Calculated properties

Formula, Case, Functional, Remark, Core-level O 1s binding-energy shift (relative to its element's mean in the defect-free film) [eV]
a-InGaO (In:Ga = 1:2), "O atom (neighbours Ga at 1.90 Å (which has 4 O), Ga at 2.06 Å (5 O), Ga at 2.09 Å (5 O), In at 2.32 Å (6 O); 2.08 Å from the defect) at an O vacancy holding one H (charge +1; as H on metal; the missing O was bonded to 1 In and 3 Ga; nearest metals Ga at 2.1 Å, Ga at 2.1 Å, In at 2.2 Å, Ga at 2.4 Å and Ga at 3.2 Å)", HSE06 ΔSCF on r2SCAN geometries, "not checked against measurements; a learned potential made the glass; without the cell's charged background, about 0.2 eV higher per unit of positive charge", 0.85